DFT results

- hexagonal GaN, Fe–N defect pair (Fe_{Ga}–N_{i}), charge 0, spin 2, about Cs symmetry, nucleus: Ga with 4 N at 1.86 to 1.92 Å, 3.49 Å from the atom with the most spin: HSE06 (remark: the isotropic part lacks core polarization) ⁶⁹Ga principal hyperfine coupling constant (smallest in magnitude) -15.4 MHz, ⁶⁹Ga A-tensor eigenvalue of intermediate magnitude -16.3 MHz, ⁶⁹Ga A-tensor eigenvalue of largest magnitude -23.7 MHz